According to PBEsol on HSE06 bands + SOC, zinc-blende SZn [F-43m] (ε_biax = +2% in the (110) plane) has an electron mobility averaged over all directions at 300 K of 401.5 cm²/Vs, a mean μ_e in the strained plane at 300 K of 409.5 cm²/Vs, a μ_e,⊥(300 K) along the strain-plane normal of 385.6 cm²/Vs, a μ_p at 300 K (isotropic average) of 61.43 cm²/Vs, a 300 K average hole mobility in the plane of the applied strain of 31.30 cm²/Vs and a hole mobility μ_h normal to the plane of strain at 300 K of 121.7 cm²/Vs. As measured, unstrained SZn (cubic, F-43m) has a hole mobility of 0.001 m²/(V s), or 10 cm²/(V s) (298 K). As measured, unstrained SZn (sphalerite, F-43m) has an electron mobility of 180 cm²/(V s) (298 K).
According to rVV10, SnSTe [P63mc] (+1% uniaxial strain along [1-100]) has an average DOS within approximately ±0.2 eV of the Fermi level of 0.399 states/eV per atom, a strain energy of 0.075 meV per atom and a uniaxial stress (+ tensile, − compressive) of 0.186 GPa.
According to RS-DDH, CaI6RbSb [P312] has a calculated band gap of 3.96 eV.
According to PBEsol, CNNbTa [Imm2] (at the lattice parameters of TaMoCN) has an average DOS within approximately ±0.2 eV of the Fermi level of 0.563 states/eV per atom, an average Fermi velocity of 3.305 10⁵ m/s, an isotropically averaged Drude plasma energy of 4.402 eV and a ρ_0λ averaged over transport directions of 9.348 10⁻¹⁶ Ω m².
At the rev-vdW-DF2 level, Sb2Te5 [Fdd2] shows an electron effective mass of 0.62 m₀.
At the r2SCAN level, Na2InGaS4 [I-42m] shows an electron effective mass of 0.25 m₀.
At the PBEsol level, cadmium tin bromide (CdSnBr6) [R-3] shows a mean atomic volume of 29.1 A^3/atom.
At the AM05 level, TaZrC2 [Pmmn] shows an average DOS within approximately ±0.2 eV of the Fermi level of 0.279 states/eV per atom.